Calculated properties

Crystal  Symmetry  Case  Method  Remark  Result
zinc-blende GaP  F-43m  vacancy of Ga next to a vacancy of P, in its lowest form at each charge  DD-r2SCAN  not checked against measurements  (0/2-) charge transition level above the VBM 0.97 eV; pressure coefficient of ε(0/-2) − EV -69 meV/GPa; pressure coefficient of the depth of the (0/-2) charge transition level below the conduction band edge 51 meV/GPa
Si(100) 2×1 with each dimer OH-capped on one atom and H-capped on the other, the OH-capped atoms all on the same side of the row  -  etch step (*Si)2(*SiH)Si(OH) + H2O(g) + H2O(g) → (*Si)2Si(OH)2 + *SiH2 + H2O(g) (H2O breaking the Si-Si dimer bond, with a second H2O as the proton's relay), simulation cell with a 1.18 nm² cross-section parallel to the surface  ωB97M-V//r2SCAN+rVV10  r2SCAN+rVV10 missed its lab check on barriers; a higher saddle may lie on the way  forward activation barrier starting from the adsorbed reactant 1.71 eV; energy of the transition state relative to the isolated reactants 0.46 eV; reverse barrier from the adsorbed products 1.93 eV
amorphous SiO2 with 4.1 F per nm²  -  ligand transfer F* + Hacac → acac* + HF, which hands acac to a top Si atom (originally bonded to 3 O and 1 F), 1.45 nm² cell  RPBE//r2SCAN+rVV10  not checked against measurements; one patch of a glass that a learned potential made  adsorption energy E_ads prior to reaction, with negative values for exothermic adsorption 0.40 eV; energy of reaction between the separated reactants and the separated products 1.43 eV; energy of the adsorbed products relative to the separated reactants, before desorption 1.10 eV; reaction energy of the product desorption step 0.32 eV
Cl substituting for Al at the Σ9 (221)[1-10] symmetric tilt grain boundary in CsCl-type RuAl  -  one solute atom per 0.80 nm²  DFT (PBEsol)  not checked against measurements  change in ideal work of separation per segregant atom, Rice-Wang thermodynamic model, segregant remaining at its as-fractured site (negative if embrittling) -2.45 eV
adsorbed CH3 on Si-terminated NbSi2(10-12)  -  -  optB88-vdW//rev-vdW-DF2  the same calculation in rev-vdW-DF2 missed its lab check on binding energies  ΔG of adsorption at 200 °C and a pressure of 10 Pa, harmonic adsorbate model -1.21 eV; ΔG of adsorption at 300 °C and a pressure of 10 Pa, harmonic adsorbate model -0.96 eV; ΔG of adsorption at 400 °C and a pressure of 10 Pa, harmonic adsorbate model -0.72 eV
otherwise clean GaN(10-10), with one In atom in the nearest like top site that isn't bonded to the site  -  reaction H* + H* → H2(g) (recombinative desorption) at two bonded surface atoms (Ga-H and N-H), cell cross-section 1.32 nm² parallel to the surface  ωB97M-V//r2SCAN+rVV10  r2SCAN+rVV10 missed its lab check on barriers  forward activation energy 2.68 eV; reverse barrier from the adsorbed products 0.83 eV
4H-SiC (P63mc) with a substitutional As concentration of 1.0×10²¹/cm³ (2.08% of Si lattice sites)  -  periodically repeated neutral dopants, k site coordinated by 4 C, r2SCAN lattice constants of the pristine host, site symmetry 3m, no SOC  HSE06 on r2SCAN geometries  not checked against measurements; another form is close in energy, and other methods may prefer it  relative band velocity at EF (doped/undoped, with the dopant-array band-folding correction) 0.98; Fermi-surface spectral weight of the unfolded band 96 %; fraction of the band's weight on arsenic at the Fermi surface 6.2 %; host band weight on the substitution site before doping (at the Fermi surface) 1.3 %
V_O at the 180° (010) domain wall in orthorhombic Pca2_1 HfO2  -  with the tetragonal pattern reversed and the polar layers in register, which is locally Pbca, at +1% biaxial strain across the polar axis, charge 0, defect at (0.25, 0.75, 0.25) of the non-polar parent's cell, 3-fold O site, one defect per 53 Å² of wall  r2SCAN+rVV10  not checked against measurements  trapping energy of the defect at the domain wall, positive if attractive 0.011 eV; unsigned energy difference of the defect between the two domains 0.000 eV
the gas-phase dissociative ionization e⁻ + BClI2 → BClI + I⁺ + 2 e⁻  -  -  PBE0-D3(BJ)//ωB97X-D3(BJ)  not checked against measurements  thermodynamic energy threshold E_thr at 0 K 13.73 eV
gaseous Rh(OH)2  -  name: dihydroxorhodium  CCSD(T)//ωB97X-D3(BJ)  not checked against measurements; a ground state's spin is unsure  adiabatic IE 9.01 eV
hydroxylated (-111) surface of monoclinic ZrO2, with 4.5 bridging OH groups per nm²  -  reaction O-H* + Ru(EtCp)2 → O-Ru(EtCp)* + EtCpH (Ru(EtCp)2 = bis(ethylcyclopentadienyl)ruthenium) at a full inhibitor layer of acetylacetone (enol) (bound by Hacac + OH* → C5H7O2* + H2O; 3.0 per nm²), cell footprint 1.33 nm², gas pressure set to 10 Pa  transition-state theory on r2SCAN+rVV10  not checked against measurements; from a constrained structure, not a true saddle; with estimated vibrations  activation energy of the reaction from the adsorbed state, from the local Arrhenius slope at 250 °C 5.37 eV; base-10 logarithm of the Arrhenius A factor for reaction from the adsorbed precursor state in s⁻¹ at 250 °C 12.5; log10 of the forward rate constant from the adsorbed state (s⁻¹) at 250 °C -39.3; base-10 logarithm of the reactive sticking coefficient, 250 °C -51.8
non-crystalline SiBCN with 8 atom % H (represented by Si28B24N54C8H10)  -  one NH3 molecule, at one cell's bottleneck, in a ring of 4 Si, 5 B and 9 N atoms, centred 1.65 Å from the nearest atom of the undisturbed glass, closest contact N to H 1.84 Å, at the transition state  r2SCAN+rVV10  the glass is a bond-switching model; for the intact gas, which may also react with the glass; a lower path may be missing  harmonic vibrational frequency of the guest's highest mode with the glass atoms frozen 3610 cm⁻¹; 2nd highest harmonic normal-mode frequency of the gas species with the glass network fixed 3520 cm⁻¹; ω_harm of the guest (3rd highest mode, fixed host) 3420 cm⁻¹; 4th highest harmonic frequency from the guest-only partial Hessian 1640 cm⁻¹; 5th highest harmonic frequency from the guest-only partial Hessian 1620 cm⁻¹; 6th highest harmonic frequency from the guest-only partial Hessian 1060 cm⁻¹
gaseous Sn(iPr)(NMe2)  -  name: (dimethylamido)(isopropyl)tin  ωB97X-D3(BJ)  -  tin–carbon distance (centre to ligand) 2.200 Å; r(Sn-N) 2.023 Å; angle subtended at Sn by C and N 98 degrees
free pair of neutral beryllium and magnesium atoms  -  lowest of the calculated electronic states  scalar-relativistic r2SCAN  -  E_HOMO at R = 0.6 Å -4.43 eV; E_HOMO at R = 0.7 Å -4.68 eV; E_HOMO at R = 0.8 Å -4.93 eV; E_HOMO at R = 0.9 Å -5.07 eV; E_HOMO at R = 1 Å -5.08 eV; E_HOMO at R = 1.1 Å -4.98 eV
gas-phase dissociative ionization e⁻ + GeMe(NMe2) → Ge(NMe2) + CH3⁺ + 2 e⁻  -  -  CCSD(T)//ωB97X-D3(BJ)  not checked against measurements  thermodynamic energy threshold E_thr at 0 K 12.53 eV
amorphous indium-zinc oxide (1:3 In:Zn)  -  O atom (bonded to 4 Zn; 2.41 Å from the defect) at interstitial H (charge -1; as H on metal; nearest metals Zn at 1.7 Å, In at 1.9 Å, Zn at 2.6 Å, Zn at 2.8 Å and Zn at 3.2 Å)  DFT (r2SCAN)  such values missed their lab check; a learned potential made the glass; usually not the lowest form at this charge  oxygen-17 quadrupolar coupling C_Q -1.23 MHz; quadrupolar asymmetry 0.66